First-principles data

an O vacancy with added NH near the interface of amorphous Al2O3 on amorphous InGaZn4O7 (0.1 Å into the amorphous Al2O3 from interface 1) was studied in TASK (remark: one site in one model; a metastable level in HSE06; the passivant doesn't stay bonded at the defect; the same calculation in HSE06 missed its lab check), where its +1/0 trap level above the valence band edge of amorphous InGaZn4O7 equals 0.13 eV.
O vacancy near the amorphous HfO2/amorphous InGaZn4O7 interface (5.4 Å deep in a-HfO2, measured from interface 1) was studied in TASK (remark: one site in one model; one charge is only metastable; the glass itself may hold the carrier; the same calculation in HSE06 missed its lab check), where its +1/0 trap level above the valence band edge of amorphous InGaZn4O7 equals 3.04 eV.